PBEsol run on NdCoGe2 in Cmcm finished: cell length a = 4.189 Å, b = 16.54 Å, c-axis lattice parameter = 4.118 Å, density ρ = 8.114 g/cm³, mean distance to the closest neighbouring atom = 2.497 Å, minimum interatomic distance = 2.263 Å
r2SCAN run on SrNb5O8 in P4/m, No. 83, Zr_Nb (4-fold site), substitution level 1/10 finished: cell length a = 6.583 Å, c-axis lattice parameter = 4.115 Å, average distance from the dopant site to its 4 nearest neighbors = 2.171 Å, change in cell volume per atom = 0.780 %
PBEsol run on GeSeTe in C2, No. 5 finished: cell length a = 11.70 Å, b = 6.057 Å, c-axis lattice parameter = 5.791 Å
r2SCAN run on Fe13Ge3 in Pm-3m, No. 221, Cr_Fe (site 2 of 4), substitution level 1/26 (remark: doubtful) finished: cell length a = 5.764 Å, average distance from the dopant site to its 8 nearest neighbors = 2.475 Å, change in cell volume per atom = -0.128 %
r2SCAN run on Ca9In3O2 in P-3m1, Ge substituting for In (site 2 of 2), 1 in 6 finished: cell length a = 6.958 Å, c-axis lattice parameter = 8.492 Å, average distance from the dopant site to its 12 nearest neighbors = 3.444 Å, change in cell volume per atom = -1.851 %
r2SCAN run on Sn2GeSi5 in Cmm2 finished: cell length a = 8.088 Å, b = 8.110 Å, c-axis lattice parameter = 5.781 Å
r²SCAN+D3(BJ) run on NbMo3Se8 in P-6m2, As substituting for Se (site 2 of 4), 1 in 24 finished: cell length a = 3.346 Å, c-axis lattice parameter = 25.66 Å, average distance from the dopant site to its 3 nearest neighbors = 2.528 Å, change in cell volume per atom = -0.508 %
r2SCAN run on Al6N2P3As in Cm, No. 8 finished: cell length a = 13.57 Å, b = 3.628 Å, c-axis lattice parameter = 8.484 Å
r2SCAN run on PtNi4CuAl6 in P4mm, No. 99 finished: cell length a = 4.116 Å, c-axis lattice parameter = 8.771 Å
r2SCAN run on MgLa2CoC in P4/mmm, P substituting for C, 1 in 6 finished: cell length a = 5.525 Å, c-axis lattice parameter = 3.734 Å, average distance from the dopant site to its 2 nearest neighbors = 2.162 Å, change in cell volume per atom = 3.963 %
r2SCAN run on Nb5V3C3N5 in P3m1, No. 156, O_C (next to 6 V), dopant: O, 11.1% finished: cell length a = 2.916 Å, c-axis lattice parameter = 22.25 Å, average distance from the dopant site to its 6 nearest neighbors = 2.155 Å, change in cell volume per atom = -0.263 %
r2SCAN run on La2Pt2In in P4/mbm, Ga substituting for In, 1 in 6 finished: cell length a = 7.924 Å, c-axis lattice parameter = 3.920 Å, average distance from the dopant site to its 4 nearest neighbors = 3.102 Å, change in cell volume per atom = -0.613 %